Computed values

Crystal; Space group; System; Functional; Remark; Work function [eV]
TaRu2Ge; -; (100) film, about 8 Å thick (on the ordered crystal's own axes), with Cu for the outermost Ru; HSE12; -; 4.26
Hf4SnC2Se; P-6m2; (11-20) surface, 5.0 Å film; optPBE-vdW; -; 3.83
monoclinic Sc6As2S; C2/m; (010) slab, 7.4 Å thick film; DFT (PBEsol); -; 3.33
monoclinic Co2Fe; C2/m; (001) slab, 11.9 Å thick film; HISS; -; 3.67
BaCaAs2; P-6m2; (11-20) surface, 14.2 Å film; r2SCAN+D4; doubtful; 2.70
tetragonal AlWTaTi; P4mm; (110) slab, 6.9 Å thick film; DFT-LDA; -; 4.95
tetragonal Sn2Ag2La; I4/mmm; (100) slab, 4.5 Å thick film; DFT-LDA; -; 4.30
hexagonal Ir3Mo; P63/mmc; (0001) slab, 6.6 Å thick film; r2SCAN+SOC; -; 5.40
orthorhombic InNi2Zr2; Cmmm; (100) slab, 7.8 Å thick film; BEEF-vdW; -; 4.07
Ni2BaSi; -; (100)-cut slab, t ≈ 10 Å, outermost Ba atoms replaced with La; HSE06 hybrid DFT; -; 3.46
orthorhombic Au2Ca2Ba; Cmc21; (010) slab, 14.6 Å thick film; HSE03+SOC; -; 2.70
tetragonal CoGdSi3; I4mm; (100) slab, 8.1 Å thick film; HSE06 hybrid DFT; -; 4.08
trigonal Sr7Ba2; P-3m1; (10-10) slab, 11.6 Å thick film; WC; -; 0.83
hexagonal HfTe; P-6m2; (11-20) slab, 5.5 Å thick film; TM; -; 3.74
VCo4Ga3; I4/mmm; (100) surface, 8.0 Å film; r2SCAN meta-GGA; doubtful; 4.70
Mg2Ru2Sn; P4/mbm; (100) surface, 9.9 Å film; DFT (PBEsol); -; 3.92